We ran RPBE on the (013) facet of NpNiIr intermetallic in Imma and found that its adsorption energy of H by RPBE is -0.79 eV, its adsorption energy of O by RPBE is -1.58 eV and its adsorption energy of H less that of O by RPBE is 0.79 eV.
When the (11-20) facet of iron germanide (Fe5Ge) in P-3m1 is calculated with r2SCAN, the work function is 4.7 eV.